First-principles data

Q: What does DFT-LDA give for a two-dimensional structure of HfSe<sub>2</sub> (hafnium diselenide) (space group P6<sub>3</sub>/mmc, no. 194) (4-layer)?
A: The E<sub>vac</sub> − E<sub>CBM</sub> is 5.93 eV.

Task: estimate the GGA-PBEsol result for a neutral copper-on-aluminum antisite defect in AlCu<sub>2</sub>O<sub>4</sub>Sc (space group P2/m, no. 10) (32-atom simulation cell, with respect to the elemental phases).
Answer: formation enthalpy 6.22 eV

Q: What does MACE-MPA-0 (machine-learned potential) give for CeP<sub>2</sub>Rh<sub>2</sub>(100) (space group P4/nmm, no. 129) (thickness t = 4.1 Å)?
A: The surface energy is 1.11 J/m2.

Q: What does PBE0@PBE give for ordered In<sub>0.4</sub>Al<sub>0.6</sub>As (space group Cm, no. 8)?
A: The computed widest band gap in the vicinity of the Fermi level is 1.934 eV and the computed ε(lowest unoccupied) − ε(highest occupied) is 1.934 eV.

Q: What does GGA-PBEsol give for PbSe<sub>3</sub>Sn<sub>2</sub>(11-20) (space group P-3m1, no. 164) (thickness t = 8.5 Å)?
A: The E<sub>vac</sub> − E<sub>CBM</sub> is 3.82 eV.

Q: What does rVV10 give for Al<sub>2</sub>CS(11-20) (space group R3m, no. 160) (thickness t = 6.9 Å)?
A: The valence band maximum below the vacuum level is 4.97 eV.

Task: estimate the HSE06@PBE result for AlInO<sub>3</sub> (space group Cm, no. 8).
Answer: computed band gap 3.45 eV

Task: estimate the WC result for NiSiTa(110) (space group F-43m, no. 216) (thickness t = 4.0 Å).
Answer: computed band gap 0.00 eV

Q: What does r²SCAN give for an arsenic atom occupying a sulfur lattice site (next to 3 Nb) in MoNbS<sub>4</sub> (space group P-6m2, no. 187) (substitution level 1/16)?
A: The electronic density of states near the Fermi level (within about 0.4 eV) is 0.381 states/eV per atom.

Q: What does vdW-DF-C09 give for an arsenic atom occupying a sulfur lattice site in ordered MgS<sub>0.25</sub>Se<sub>0.75</sub> (space group Pm, no. 6) (substitution level 1/4)?
A: The total spin moment per cell is 1 μB and the largest atomic spin magnetic moment is 0.598 μB.

Task: estimate the DFT-LDA result for ordered W<sub>0.5</sub>Mo<sub>0.5</sub>STe (space group P3m1, no. 156).
Answer: computed widest band gap in the vicinity of the Fermi level 0.265 eV and computed ε(lowest unoccupied) − ε(highest occupied) 0.265 eV

Q: What does r²SCAN give for InGa2AlSbAs3 (space group Cm)?
A: The cell volume per atom is 25.6 Å^3/atom.

Q: What does rVV10 give for a sheet of WMoO6 (space group Pmn21) (1 layer)?
A: The formation enthalpy is -2.13 eV/atom.

Task: estimate the DFT-LDA result for LuGaAl2O6 (space group R3).
Answer: density ρ 6.762 g cm⁻³, mean distance to the closest neighbouring atom 1.914 Å, lattice parameter a 5.036 Å, unit cell dimension c 13.24 Å, Lu–neighbour distance averaged over the 6 closest atoms 2.206 Å and Ga–neighbour distance averaged over the 6 closest atoms 1.984 Å

Q: What does DFT-LDA give for ordered BiSBr<sub>0.5</sub>Cl<sub>0.5</sub> (space group Pmn2<sub>1</sub>, no. 31) (remark: doubtful: it includes the strain energy of another functional's geometry)?
A: The formation enthalpy is -0.78 eV/atom.

Q: What does GFN1-xTB (tight binding) give for LiS<sub>6</sub>Ti<sub>3</sub> (space group P-3m1, no. 164)?
A: The electronic density of states near the Fermi level (within about 0.4 eV) is 0.758 states/eV per atom.

Q: What does RPBE give for rhombohedral indium(III) oxide (remark: doubtful: it includes the strain energy of another functional's geometry)?
A: The formation enthalpy is -1.41 eV/atom.
Experiment gives In2O3 (R-3c) a formation enthalpy of -925.92 kJ/mol (α, 298 K).

Task: estimate the WC result for AsO<sub>6</sub>PbSb (space group P312, no. 149).
Answer: cell volume per atom 13.8 Å^3/atom

Task: estimate the GGA-PBEsol result for ordered Ga<sub>0.25</sub>Al<sub>0.75</sub>Sb(11-20) (space group R3m, no. 160) (thickness t = 10.9 Å).
Answer: valence band maximum below the vacuum level 4.77 eV

Task: estimate the GGA-PBEsol result for a neutral vacant nitrogen site (site 2 of 4) in AlGa<sub>4</sub>N<sub>4</sub>P (space group R3m, no. 160) (periodic cell with 30 atoms).
Answer: electronic density of states near the Fermi level (within about 0.4 eV) 0.159 states/eV per atom

Task: estimate the GGA-PBE result for a neutral Ga-on-Al antisite (site 1 of 3) in InGa2Al3N6 (space group P3m1) (36-atom cell).
Answer: average outward displacement of the defect's nearest neighbors 0.055 Å and largest atomic shift in the host crystal 0.059 Å

Q: What does r²SCAN give for TaNbP2 (space group Pmm2) (remark: doubtful: the average over energy may be far from the value at the Fermi level itself, and can even change the other way)?
A: The electronic density of states near the Fermi level (within about 0.4 eV) is 0.212 states/eV per atom.

Q: What does MACE-MPA-0+D3(BJ) (machine-learned potential) give for Ga2ScInO6 (space group R3)?
A: The bulk modulus B<sub>0</sub> is 184 GPa.

Task: estimate the rev-vdW-DF2 result for an iron atom occupying a tantalum lattice site in MoSe<sub>4</sub>Ta (space group P-6m2, no. 187) (substitution level 1/4) (remark: doubtful).
Answer: substitution energy E<sub>sub</sub> 1.13 eV